crystal; space group; method; remark; E_f [eV atom⁻¹]; experiment
A15 Zr3Au; -; r²SCAN+SOC; -; -0.41; -
V5Ir; Cmmm; LDA; doubtful: it includes the strain energy of another functional's geometry; -0.34; -
PdNi8; I4/mmm; PET-OMat-S (machine-learned potential); -; 0.02; -
rock-salt MgSe; Fm-3m; r²SCAN+D3(BJ); -; -1.49; formation enthalpy -272 kJ/mol (NaCl type (B1), 298 K)
HgSnN2; I-42d; HSE; -; 0.60; -
In5Al3As4Sb4; R3m; MS-PBEl; doubtful: it includes the strain energy of another functional's geometry; -0.21; -
MgZn2In2O6; R3m; HSE; -; -1.73; -
ordered In0.8Al0.2N; R3m; HSE; -; -0.15; -
CsPbCO3F; P-6m2; r²SCAN; -; -1.95; -
Cs2VF4; I4/mmm; HSE; -; -3.02; -
TiTa2Ge2Si4; C222; MACE-MPA-0 (machine-learned potential); -; -0.42; -
GaAl5N3As3; P3m1; LAK; doubtful: it includes the strain energy of another functional's geometry; -0.56; -
ordered Na0.25Li0.5K0.25I; I-42m; r²SCAN+SOC; -; -1.52; -
Zr3PdZn2; P4mm; r²SCAN; -; -0.39; -
Re2MoS4SeTe; Cm; LDA; doubtful: it includes the strain energy of another functional's geometry; -0.56; -
AgAuSn; I4mm; GGA-PBEsol; -; -0.09; -